First-principles data

compound, space group, case, method, result
Sn₃HfS₇Se, "P3m1, trigonal", at p = 6 GPa, PBE+D3(BJ), volumetric strain -11.38 %
ordered Zr₀.₂₅Ti₀.₇₅O₂, "C222, orthorhombic", uniaxial strain ∥ [001]: -1.6%, GFN1-xTB (tight binding), total energy per atom referenced to zero strain 1.382 meV/atom; tension-positive uniaxial stress -2.548 GPa